Calculated properties

compound & space group & case & method & result \\
\hline
BaSrAu4 & Immm & - & HSE & electronic DOS in a window of about ±0.2 eV centered on the Fermi energy 0.269 states/eV per atom \\
InLaZn$_{4}$ & Cmmm & - & r2SCAN+SOC & electronic DOS in a window of about ±0.2 eV centered on the Fermi energy 0.302 states/eV per atom \\
B31 nickel monosilicide & - & under uniaxial strain of +2.25% in the [010] direction & MS2 & electronic DOS in a window of about ±0.2 eV centered on the Fermi energy 0.231 states/eV per atom; ΔE vs. the undeformed cell 2.512 meV per atom; uniaxial normal stress (compression negative) 3.372 GPa \\
Sr5Ga & P4/mmm & on the lattice of Ca5Ga & r²SCAN & electronic DOS in a window of about ±0.2 eV centered on the Fermi energy 0.931 states/eV per atom; unscreened plasma energy averaged over polarisation directions 2.169 eV; basal-plane Drude plasma energy ħω_p 2.520 eV; Drude plasma energy ħω_p along the c axis 1.189 eV; ρ$_{0λ}$ averaged over transport directions 33.53 10⁻¹⁶ Ω m²; ab-plane ρ × λ 25.30 10⁻¹⁶ Ω m² \\
NbNi$_{2}$ & Immm & +2.4% (001) biaxial strain & HSE & electronic DOS in a window of about ±0.2 eV centered on the Fermi energy 0.478 states/eV per atom; average Fermi velocity 5.513 10⁵ m/s \\
Al$_{2}$CaGe$_{2}$ & P$\bar{3}$m1 & cell parameters taken from YAl$_{2}$Ge$_{2}$ & HSE & electronic DOS in a window of about ±0.2 eV centered on the Fermi energy 0.108 states/eV per atom \\
Hf$_{4}$N & Cmmm & cell parameters taken from Ti$_{4}$N & SCAN+rVV10 & electronic DOS in a window of about ±0.2 eV centered on the Fermi energy 0.486 states/eV per atom \\
As$_{2}$Si$_{2}$TaV & P4mm & - & MS2 & electronic DOS in a window of about ±0.2 eV centered on the Fermi energy 0.241 states/eV per atom \\
IrMoNbRu & Pmmm & - & DFT-LDA & electronic DOS in a window of about ±0.2 eV centered on the Fermi energy 0.981 states/eV per atom; average Fermi velocity 5.481 10⁵ m/s \\
NbPt$_{2}$Zn & P4/mmm & - & HSE & electronic DOS in a window of about ±0.2 eV centered on the Fermi energy 0.424 states/eV per atom; average Fermi velocity 4.813 10⁵ m/s \\
AgAl$_{3}$CuIr & P2/m & - & r²SCAN & electronic DOS in a window of about ±0.2 eV centered on the Fermi energy 0.351 states/eV per atom; unscreened plasma energy averaged over polarisation directions 6.005 eV; ρ$_{0λ}$ averaged over transport directions 12.31 10⁻¹⁶ Ω m² \\
ordered Hf$_{0.5}$Zr$_{0.5}$TiSi & Cm & - & r2SCAN+SOC & electronic DOS in a window of about ±0.2 eV centered on the Fermi energy 0.439 states/eV per atom \\